| Compound | Space group | Case | Method | Mean-field Néel temperature by linear response [K] |
|---|---|---|---|---|
| BaMn2O3 | Immm | transition: Néel | r2SCAN linear response | 430 |